DFT results

Formula & Space group & Functional & Remark & Result \\
\hline
AuLaMgP$_{2}$ & P3m1, trigonal & r²SCAN+SOC & The undoped crystal's own electrons and holes change the coefficient by 10 μV/K or more up to 10¹⁸ per cm³ at 600 K and up to 10¹⁹ at 900 K, and the second set's often at heavier doping and lower temperature too. Those values hang on the gap, and on giving electrons and holes the same relaxation time. r2SCAN usually makes a gap too narrow. HSE06 gives these bands a gap of 0.81 eV & relaxation-time-normalized electrical conductivity of the undoped crystal at 300 K 4.9e-05 ×10¹⁸ per Ω m s; relaxation-time-normalized electrical conductivity of the undoped crystal at 600 K 0.033 ×10¹⁸ per Ω m s; relaxation-time-normalized electrical conductivity of the undoped crystal at 900 K 0.37 ×10¹⁸ per Ω m s \\
C$_{4}$MnN$_{6}$ & P4$_{2}$/mnm, tetragonal & DFT (r2SCAN) & - & phonon cutoff frequency 2334 cm^-1; frequency of the highest longitudinal optical (LO) mode at the Γ point 2334 cm^-1; centroid of the phonon DOS 636 cm^-1; equivalent Debye temperature for the first phonon frequency moment 1220 K; maximum phonon gap width Δω$_{max}$ 846 cm^-1; E$_{ZPE}$ 118.3 meV atom⁻¹ \\